First-principles data

| Compound | Space group | Theory | Remark | Energy of mixing from InP and InAs in the F-43m structure [meV/atom] |
|---|---|---|---|---|
| In4As3P | P-43m, no. 215 | revTPSS | doubtful: it includes the strain energy of another functional's geometry | 4.123 |